sulfur at the coincidence interface joining Ru(0001) to bcc Ta(110) (Γ = 1/0.76 atoms/nm², 6:5 interface supercell, twisted by 19.5°, Ta lattice strained 0.2% and -1.8%) was studied in DFT (r2SCAN) (remark: not checked against measurements; an idealized interface, with no sites tried inside the Ta; the conductor would break within itself first), where its free-surface segregation energy of a substitutional solute in ruthenium, segregated to the Ru fracture surface (negative if bound) equals -4.74 eV.
Within transition-state theory with Eckart tunneling on r2SCAN-D4//ωB97X-D3(BJ), the gas-phase ligand exchange NiCp(NO) + AlH3 → NiH(NO) + AlH2Cp (remark: not checked against measurements; in ωB97M-V at 300 °C it's limited by the products' separation, so only an upper bound; spin-contaminated; overstated, as the saddle lies below the reactants) is found to have a log₁₀ of the second-order rate constant (cm³ molecule⁻¹ s⁻¹) in the infinite-pressure limit at 100 °C of -28.3, a log₁₀ of the second-order rate constant (cm³ molecule⁻¹ s⁻¹) in the infinite-pressure limit at 200 °C of -23.7, a log₁₀ of the second-order rate constant (cm³ molecule⁻¹ s⁻¹) in the infinite-pressure limit at 300 °C of -20.6 and a log₁₀ of the second-order rate constant (cm³ molecule⁻¹ s⁻¹) in the infinite-pressure limit at 400 °C of -18.5.
monolayer MoSe2 on a polar monolayer of α-In2Se3-type In2S3 (2×2 on √3×√3 cells, rotated by 30°, the polar layer strained to fit, as the polar layer's dipole switches from away from MoSe2 to toward it) was studied in rev-vdW-DF2 (remark: not checked against measurements; rough, as the gap is nearly or fully closed), where its shift of the electrostatic potential in the vacuum above relative to that in the vacuum below equals 2.653 V.
Within DFT (r2SCAN), a substitutional magnesium impurity at the copper site in cubic copper(I) oxide in Pn-3m (total magnetic moment 0 μB for q = +1 and 1 μB for q = 0) (remark: it has rearranged away from the named sites; depends on the cell's size) is found to have a configuration-coordinate difference ΔQ between the q = +1 and q = 0 equilibrium geometries of 1.21 amu^½ Å and a largest shift in atomic position between the relaxed +1 and 0 charge states of 0.06 angstrom.
Within PBEsol on HSE06 geometries, the gallium–vacancy complex (Ga_Zr–v_O) in monoclinic zirconium dioxide in P21/c (charge 0, spin 1/2, on the O site with 3 Zr at a mean 2.09 Å, about C1 symmetry, nucleus: Zr with 6 O at 2.04 to 2.26 Å, with the most spin) (remark: this charge is never the stable one) is found to have a N↑ − N↓ in the atom's Voronoi cell of 0.262 electrons.
Within DFT (r2SCAN), Li on In's site in zinc-blende InP in F-43m (charge -2, Td symmetry, local vibrational mode: the highest of 3, 3-fold degenerate) is found to have a harmonic vibrational frequency of 413 cm^-1, a harmonic frequency calculated in the 64-atom host supercell with one k-point of 422 cm^-1 and a harmonic frequency with ⁶Li replacing ⁷Li at the defect's Li site of 440 cm^-1.
the Mn_5 cluster on the clean wurtzite ZnO(10-10) surface (without surface reaction) was studied in r2SCAN+rVV10 (remark: this method missed its lab check; the flat form isn't level), where its energy of the heaped or upright form relative to the flat-lying form equals 0.74 eV.
Mg on Si's site next to vanadium (V, which isn't a vacancy) on Si's site in 4H-SiC in P63mc (4H polytype, charge 0, spin 1/2, on the hexagonal site of Si and the quasi-cubic site of Si, about C1 symmetry, nucleus: Si with 4 C at 1.85 to 1.89 Å, 1.85 Å from the atom with the most spin, the higher in isotropic coupling's size of 2 such) was studied in hybrid DFT (HSE06) (remark: the isotropic part lacks core polarization), where its ²⁹Si HFC A_xx (principal value of smallest magnitude) equals 26.0 MHz, its ²⁹Si principal hyperfine coupling constant (intermediate in magnitude) equals 30.4 MHz and its silicon-29 hyperfine interaction along the principal axis of strongest coupling equals 31.9 MHz.
c-Ge (Fd-3m) containing 1.4×10²¹ Cd atoms per cm³ on lattice sites (3.12 at.%) (periodically repeated neutral dopants, lattice constants fixed at the undoped r2SCAN values, no SOC, L-point conduction band edge) was studied in TASK on r2SCAN geometries (remark: not checked against measurements), where its doping-induced shift of the lowest VBM-derived level equals -0.920 eV, its spectral weight of the lowest VBM-derived level equals 18 %, its doping-induced shift of the second-lowest sublevel of the split valence band edge equals 0.469 eV and its weight of the second-lowest split VBM level in the spectral function equals 79 %.
The copper–silicon complex (Cu_Ga–Si_As) in gallium(III) arsenide (energetically preferred configuration in each charge state) was studied in DFT (r2SCAN) (remark: the pair may not be bound), where its lowest principal value of the force dipole tensor at defect charge q = -3, Fermi level at the top of the valence band (positive when it dilates the crystal) equals -1.2 eV, its median eigenvalue of P_ij for q = -3 and E_F = E_v (positive = lattice expansion) equals -1.2 eV and its highest principal component of the elastic dipole tensor, P_max (charge state -3, Fermi level at the valence band maximum, positive for expansion of the host) equals -0.9 eV.
Within rev-vdW-DF2, the reaction H2* → 2 H* on Al-terminated Al3Ti(110) precovered with 3.6 N(CH3)2 per nm² (1.4 nm² cell) (remark: not checked against measurements) is found to have a Δ_rE for separately adsorbed species of -0.71 eV.
Li on Ga's site next to S on O's site in β-Ga2O3 in C2/m (charge +1, spin 1/2, on the Ga site with 4 O at a mean 1.84 Å and the O site with 3 Ga at a mean 1.91 Å, about C1 symmetry, nucleus: Li with 4 O at 1.79 to 2.22 Å, 1 S at 2.47 Å and 1 Ga at 2.50 Å, part of the defect, 2.47 Å from the atom with the most spin) was studied in PBEsol on HSE06 geometries (remark: this charge is never the stable one), where its contact hyperfine coupling to the lithium-7 nucleus equals -0.77 MHz, its lithium-7 axial hyperfine parameter (A∥ − a_iso)/2 equals 0.95 MHz, its nuclear quadrupole coupling constant of lithium-7 equals 0.31 MHz and its N↑ − N↓ in the atom's Voronoi cell equals 0.000 electrons.
Within r2SCAN-D4//ωB97X-D3(BJ), the protolytic cleavage of a ligand from IrF6 by (CH3)2NNH2 yielding Ir(CH3N(CH3)NH)F5 and HF in the gas phase (remark: the same calculation in ωB97M-V missed its lab check on activation energies; strong spin-orbit coupling is left out) is found to have an enthalpy of activation at 298 K (doublet pathway, from separated reactants) of 32.2 kJ mol⁻¹.
Within r2SCAN+rVV10, one Li atom on free-standing graphene with a single C vacancy, at 2% biaxial tension (remark: this method missed its lab check) is found to have a ΔE at the most stable site, relative to an adatom on the defect-free sheet of -1.47 eV and an E_TS for penetration vs. adatom on the pristine sheet of 0.92 eV.
An O atom (in a molecule with no bond to the surface; bonded to H and C; donating an H bond to O) of intact adsorbed EtCOOH on Si(100)-(2×1), with one OH and one H on each dimer, and every OH on the same side of the row (coverage 0.85 per nm²) was studied in PBEsol ΔSCF on r2SCAN+rVV10 geometries (remark: the surface is metastable, as it has a lower form; at best metastable, as a reacted form is lower), where its O 1s core ionization energy (relative to the vacuum level of the surface with no adsorbate, calibrated using one experimental peak) equals 538.02 eV.
the elementary step CH2CH(CH)O* + O* → CHCH(CH)O* + OH* on Rh(100) was studied in RPBE//rev-vdW-DF2 (remark: not checked against measurements), where its Δ_rE for separately adsorbed species equals 0.04 eV.
Within r2SCAN+rVV10//rev-vdW-DF2, the reaction Al(EtCp)Cl2* → Al(EtCp)Cl* + Cl* on Al-terminated NiAl(100) (remark: the same calculation in rev-vdW-DF2 missed its lab check; an adsorbate's ring lies on the surface, and has nearly left its metal) is found to have an intrinsic activation energy of the surface step, from the adsorbed reactant of 0.54 eV.
The band of the Al-C stretch of CH3 bonded to Al (mixed with the antisymmetric Al-O stretch of O bonded to two Al and C; one mode per cell) at the reacting site after the step O-SiMe3* + [AlMe2(OiPr)]2 → O-Al2Me3(OiPr)2* + SiMe4 (earlier: SiMe3(NMe2) binds at O-H and loses NMe2 as HNMe2) on hydroxylated α-cristobalite SiO2(101) (single silanols, 4.9 OH/nm²) (cell covering 1.6 square nanometres) was studied in DFT (PBEsol) (remark: the product may have lower forms), where its avg. bond length (stretching bonds) equals 1.954 angstrom.
the aqueous cleavage of the Si-O bond of Si(OH)2-O in the ring Si(OH)2O(SiH2O)3 (a cluster model of SiO2) by HF2⁻ with NH4⁺ (3 further explicit waters, etchant at 1 mol/L, its parts already together, associative path) was studied in PBE0-D3(BJ)/SMD//B3LYP-D4 (remark: this method missed its lab check; in ωB97M-V/SMD it lies below a neighboring minimum, so is no barrier from that side), where its Gibbs free energy of the second transition state (H transfer) relative to the separated reactants at 25 °C equals 41.9 kJ mol⁻¹.
Within DFT (r2SCAN), N_C at a C dangling-bond site backed by three Si atoms near the SiO2/4H-SiC{0001} interface (0.9 Å deep in 4H-SiC, interface 2, C-face (000-1) 4H-SiC/SiO2) (remark: one site in one model; not checked against measurements) is found to have a passivation reaction energy (negative if exothermic) exchanging atoms with N2 molecules and graphite (Fermi level at mid-gap of 4H-SiC) of -3.21 eV.
A substitutional hafnium impurity at the zinc site in cubic MgZn3Se4 (magnesium zinc selenide) in P-43m (ordered alloy) was studied in DD-RSH-CAM, where its shortest Hf–Se separation, defect charge +2 equals 2.50 angstrom, its off-centre displacement of the Hf atom at charge +2 equals 0.01 angstrom, its shortest Hf–Se separation, defect charge +1 equals 2.58 angstrom, its off-centre displacement of the Hf atom at charge +1 equals 0.01 angstrom, its shortest Hf–Se separation, defect charge 0 equals 2.55 angstrom and its off-centre displacement of the Hf atom at charge 0 equals 0.44 angstrom.
Within HSE06 on r2SCAN+rVV10 geometries, polar orthorhombic (Pca21) HfO2 with Y on 6.25% of the cation sites and Nb on 6.25% of the cation sites ((001) film at +2% biaxial strain, one quasi-random Hf28Y2Nb2O64 cell, uniform polarization reversal with the polar and spacer layers swapping roles) is found to have a calculated energy gap (at the transition state) of 4.76 eV.
Within optB88-vdW on rev-vdW-DF2 geometries, an ordered monolayer of the phosphonic acid C8H19O3P (R-PO(OH)2 → RPO3* + H2, R = octyl) on clean RuAl(110) surface (molecular coverage 3.99 nm⁻², 1 per periodic cell) (remark: not checked against measurements; r2SCAN+rVV10's magnetism here may be an artefact) is found to have a grafting energy per molecule from the vapour onto the ungrafted surface (favourable when negative) of -2.83 eV.
A substitutional oxygen impurity at the antimony site in cubic Al4Sb3As in P-43m (chemically ordered alloy, elemental reservoirs (Δμ_i = 0 for all species)) was studied in r2SCAN+rVV10 with HSE06 band edges (remark: not checked against measurements), where its formation energy with the Fermi level at midgap equals -1.87 eV and its q minimizing the formation energy E_f(q) at E_F = E_g/2 above the VBM equals -1 e.